crystal	space group	case	theory	remark	result	expt.
tetragonal MgCdSi2As4	#82	In substituting for Cd	a hydrogen-like model (on r²SCAN's band mass)	a hydrogen-like estimate	donor CTL below the CB minimum 0.03 eV; depth of the defect's deepest level from the nearer band edge 0.03 eV	-
monoclinic PbGe3S4	#6	-	r²SCAN+rVV10	-	bulk modulus B 33 GPa	-
monoclinic Cu2Nb8O21	#12	B interstitial	r²SCAN, against HSE06's band edges	-	depth of the defect's deepest level from the nearer band edge 0.52 eV	-
Sr2Bi2Se5	Pnma	-	r²SCAN+rVV10	-	bulk modulus B 39 GPa	-
ZnCoSi2O6	C2/c	-	hybrid DFT (HSE06)	-	atomic volume 11.2 Å^3/atom	-
tetragonal Ag2ZnGeTe4 (101) surface	#82	-	r²SCAN+rVV10	-	surface energy 0.41 J m-2	-
rhombohedral Ba2Zr7O16	#148	-	a fit to the RPA's screening (on r²SCAN's bands)	-	screening wavenumber 1.43 Å⁻¹	-
pyrochlore yttrium ruthenate (211) surface	-	-	DFT (r2SCAN)	-	surface energy 1.81 J m-2	-
monoclinic Ba2PtSb2	#12	-	DFT (PBEsol)	-	ΔHf -0.95 eV/atom	-
Ti3AlC2	P63/mmc	(20-21) surface	r²SCAN+rVV10	-	surface energy 2.51 J m-2	-
AgCuZnSnSe4	I-4	(101) surface	DFT (r2SCAN)	-	r2SCAN-calculated energy of nondissociative adsorption of H2 -0.06 eV	-
hexagonal CrNb3S6 (0001) surface	#182	-	RPBE	on (0001), next to Cr	dissociation barrier of adsorbed CO2 (RPBE) 0.75 eV; Ea(CO2(g) dissociative adsorption, RPBE) 0.506 eV; DFT-RPBE energy of side-by-side CO2 dissociation products -0.10 eV; RPBE transition-state energy for CO2 dissociation 0.51 eV	-
Zr2Mn3Ir	R-3m	(21-31) surface	DFT (r2SCAN)	-	surface energy 2.17 J m-2	-
orthorhombic CaMgPb (112) surface	#62	-	DFT (r2SCAN)	-	surface energy 0.72 J m-2	-
tetragonal Ta2PtBe2	#127	-	DFT (r2SCAN)	-	atomic volume 13.2 Å^3/atom	-
orthorhombic Ti10Ga3Sb3 (001) surface	#42	-	learned potential, on a structure that it relaxed and DFT didn't	-	MLIP adsorption energy of CO at the MLIP-relaxed geometry, without DFT relaxation -3.41 eV	-
orthorhombic NbNi4	#74	-	DFT (r2SCAN)	-	shear modulus of elasticity 73 GPa; E-modulus 199 GPa	-
orthorhombic Hf3BN2	#71	dilute Pd solute	DFT (r2SCAN)	-	solution energy of Pd relative to its pure element 1.89 eV; solution enthalpy ΔH_sol of Pd at the solid solubility limit 3.10 eV; volume change per Pd solute atom 11.0 Å^3	-
orthorhombic potassium tantalate	#62	-	hybrid DFT (HSE06)	-	calculated electronic band gap 3.32 eV	KTaO3 (perovskite, Pm-3m): band gap 3.5 eV (approximate)
orthorhombic CdInPS	#24	-	DFT (r2SCAN)	-	net magnetic moment μ 0.00 μB/atom	-
MgAg3In3	Ia-3d	-	DFT (r2SCAN)	-	shear modulus of elasticity 11 GPa; E-modulus 32 GPa	-
α-germanium nitride	-	-	hybrid DFT (HSE06)	-	calculated smallest valence-to-conduction band separation at the same k-point 3.91 eV; calculated Eg^SOC 3.86 eV	-
zinc-blende indium phosphide	#216	-	a search for surface states (r²SCAN+rVV10)	-	calculated in-gap extent of unoccupied surface states below the bulk CBM 0.00 eV; calculated intrusion of filled surface bands into the bulk gap 0.00 eV; calculated portion of the bandgap spanned by surface states 0.00 eV	-
HoAsSe	Pnma	(100) surface	DFT (r2SCAN)	4f levels left out	ionization energy 5.84 eV	-